First-principles data

Compound, Functional, Total magnetic moment per atom [μB/atom]
spinel MgSc2Te4, r2SCAN, 0.00